Computed values

Calculations on NbO2I (Pnma) with HSE06 yield a theoretical band-gap energy of 1.7 eV.
Calculations on Ba2As (No. 139) with r2SCAN+rVV10 yield a D_calc of 5.22 g cm⁻³, an E_compound − E_competing phases of 65 meV/atom and a Fermi-level density of states of 0.52 per eV per atom.
Calculations on Mn2VBr6 (No. 10) with r2SCAN+rVV10 yield an energy advantage of parallel spin alignment over the best alternative arrangement of -14 meV per magnetic atom.
With PBE, we obtain for BaIr (No. 221) a formation enthalpy of 0.4 eV atom⁻¹.
With r2SCAN, we obtain for BiCuF6 (No. 148) a compression modulus of 99 GPa.
With r2SCAN+rVV10, we obtain for CuSb (P63/mmc) an upper edge of the occupied d band of -2.61 eV.
Calculations on Re4B5 (P63/mmc) with r2SCAN yield a B p partial density of states at the Fermi level of 0.033 per eV per atom of any kind.
Calculations on BaSr2SnS4 (P4/mmm) with r2SCAN yield a magnetic moment per atom of 0.0 μ_B/atom.
Calculations on Zn2GaAlTe4 (No. 121) with r2SCAN+rVV10 yield a magnetic moment per atom of 0.0 μ_B/atom.
Calculations on MgCdSiS4 (No. 82) with r2SCAN yield a mean atomic volume of 23 Å^3/atom.
Calculations on Sr2GaSbO6 (No. 148) with r2SCAN yield a formation enthalpy of -2.5 eV atom⁻¹.
With PBE, we obtain for Lu2TaIr5Si2 (No. 127) a magnetic moment per atom of 0.0 μ_B/atom.